Computed values

## CoNi3 (I4/mmm), neutral cobalt antisite on the nickel site (Co_Ni) (site 1 of 2), 32-site supercell
GGA-PBEsol results
average displacement of first-nearest-neighbor atoms away from the defect site: -0.005 Å
max. displacement of host atoms: 0.007 Å

## Nb2CSn MAX phase, neutral missing carbon atom (V_C), 32-site supercell
GGA-PBEsol results
average displacement of first-nearest-neighbor atoms away from the defect site: -0.008 Å
max. displacement of host atoms: 0.036 Å

## ordered InP0.5As0.5 (Cm), neutral missing indium atom (V_In) (site 5 of 6), 24-site supercell
GGA-PBE results
average displacement of first-nearest-neighbor atoms away from the defect site: -0.184 Å
max. displacement of host atoms: 0.296 Å

## D03 Fe3Ni, neutral missing nickel atom (V_Ni), 32-site supercell
GGA-PBEsol results
average displacement of first-nearest-neighbor atoms away from the defect site: -0.104 Å
max. displacement of host atoms: 0.104 Å

## Ru2Pt (R32), neutral missing ruthenium atom (V_Ru) (next to 4 Pt and 8 Ru), 24-site supercell
r2SCAN meta-GGA results
average displacement of first-nearest-neighbor atoms away from the defect site: -0.015 Å
max. displacement of host atoms: 0.073 Å

## Zn2Ga3AlO8 (R-3m), neutral missing oxygen atom (V_O) (next to 3 Ga and 1 Zn), 28-site supercell
GGA-PBEsol results
average displacement of first-nearest-neighbor atoms away from the defect site: -0.109 Å
max. displacement of host atoms: 0.336 Å

## Pb2SSe (P4/nmm), neutral S vacancy, 32-atom cell
rev-vdW-DF2 results
average displacement of first-nearest-neighbor atoms away from the defect site: -0.072 Å
max. displacement of host atoms: 0.364 Å

## SrTiGeO5 (P21/c), neutral missing oxygen atom (V_O) (site 4 of 5), 32-site supercell
GGA-PBEsol results
average displacement of first-nearest-neighbor atoms away from the defect site: 0.090 Å
max. displacement of host atoms: 0.212 Å

## In2GaAlAs4 (R3m), neutral indium antisite on the arsenic site (In_As) (next to 4 In), 32-site supercell
r2SCAN meta-GGA results
average displacement of first-nearest-neighbor atoms away from the defect site: 0.114 Å
max. displacement of host atoms: 0.203 Å

## Zn4S2SeTe (Pm), neutral zinc antisite on the tellurium site (Zn_Te), 32-site supercell
GGA-PBE results
average displacement of first-nearest-neighbor atoms away from the defect site: -0.113 Å
max. displacement of host atoms: 0.707 Å

## SnGe3Si2N8 (Pm), neutral missing germanium atom (V_Ge) (site 3 of 3), 28-site supercell
GGA-PBE results
average displacement of first-nearest-neighbor atoms away from the defect site: -0.058 Å
max. displacement of host atoms: 0.336 Å

## ordered Ga0.2Al0.8P (Cm), neutral phosphorus antisite on the aluminum site (P_Al) (site 2 of 4), 30-site supercell
GGA-PBE results
average displacement of first-nearest-neighbor atoms away from the defect site: 0.037 Å
max. displacement of host atoms: 0.062 Å